Measurements on HgI2 (P42/nmc) find a band gap of 2.1 eV (tetragonal (red), single crystal) and a density of 6.36 g/cm³ (α, tetragonal, red, 293 K). With HSE06+D3, we obtain for coccinite (mercury(II) iodide) a calculated least direct gap of 2.05 eV, a density of 6.52 g/cm³ and an energy above competing phases of -74 meV/atom.
Calculations on Ag2SrSiS4 (space group I-42m) with HSE06 yield a calculated least direct gap of 2.40 eV.
With HSE06, we obtain for cubic calcium lead bromide CaPb₃Br₈ (space group Pm3̄m) a calculated least direct gap of 3.69 eV.
With HSE06, we obtain for orthorhombic Si₂O₃Te (space group Ima2) a calculated least direct gap of 4.24 eV.
Calculations on tetragonal Hg₂SiTe₄ (space group I4̄) with HSE06 yield a calculated least direct gap of 1.30 eV, a density of 6.78 g/cm³ and an energy above competing phases of 2 meV/atom.
Calculations on trigonal Sn₂BF₇ (space group P3m1) with HSE06 yield a calculated least direct gap of 5.56 eV.
With HSE06, we obtain for triclinic K₃Na₃NO₂Br₅ (space group P1) a calculated least direct gap of 4.64 eV.
With HSE06, we obtain for cubic Rb₂NiF₆ (rubidium hexafluoronickelate(IV)) (space group Fm3̄m) a calculated least direct gap of 4.69 eV.
Calculations on orthorhombic samarium niobium oxide Sm₃NbO₇ (space group C222₁) with HSE06 (remark: 4f levels left out) yield a calculated least direct gap of 4.61 eV.
With HSE06, we obtain for tetragonal GeS2 (space group I-42d) a calculated least direct gap of 3.86 eV.
With HSE06, we obtain for Ba2ThMn2As4 (space group R-3m) a calculated least direct gap of 1.37 eV.
Calculations on trigonal sodium beryllium phosphide NaBe₄P₃ (space group P3̄m1) with r²SCAN+rVV10 yield a calculated least direct gap of 2.51 eV.
With HSE06, we obtain for orthorhombic lead tin fluoride Pb₂SnF₆ (space group Aem2) a calculated least direct gap of 4.43 eV and a calculated band gap with spin-orbit coupling of 4.16 eV.
Calculations on monoclinic BaCl₂·2H₂O (space group P2₁/c) with HSE06 yield a calculated least direct gap of 6.84 eV.
Measurements on Y2Ti2O7 (Fd-3m) find a density of 5030 kg/m³. With PBE0, we obtain for monoclinic Y₂Ti₂O₇ (yttrium dititanate) (space group P2₁) a calculated least direct gap of 5.59 eV and a density of 5.01 g/cm³.
Calculations on tetragonal lithium zinc tin telluride Li₂ZnSnTe₄ (space group I4̄) with HSE06 yield a calculated least direct gap of 1.99 eV.
With HSE06, we obtain for monoclinic ordered GaI₀.₅Br₂Cl₁.₅ (space group P2) a calculated least direct gap of 3.17 eV.
Calculations on monoclinic titanium tin oxide Ti₂SnO₆ (space group C2/c) with HSE06 yield a calculated least direct gap of 4.30 eV.
With HSE06, we obtain for tetragonal InCuSi₂P₄ (space group I4̄) a calculated least direct gap of 1.67 eV.
Calculations on orthorhombic zinc beryllium sulfide ZnBe₂S₃ (space group Pmn2₁) with HSE06 yield a calculated least direct gap of 3.69 eV.
Calculations on rhombohedral CuSi₄P₃ (space group R3m) with HSE06 yield a calculated least direct gap of 0.41 eV, a density of 3.04 g/cm³ and an energy above competing phases of 88 meV/atom.
Calculations on rhombohedral W₂PSe₄Cl₃ (space group R3) with HSE06 yield a calculated least direct gap of 2.04 eV.
With HSE06, we obtain for RbCaSb (space group P4/nmm) a calculated least direct gap of 2.27 eV, a density of 3.32 g/cm³ and an energy above competing phases of -94 meV/atom.
Calculations on KGaH3 (space group P-1) with r²SCAN+rVV10 yield a calculated least direct gap of 3.91 eV.